Simulation summary

Crystal, Space group, Theory, Remark, Formation enthalpy [eV atom⁻¹]
tetragonal TlInTe2, I4/mcm, LDA, doubtful: it includes the strain energy of another functional's geometry, -0.26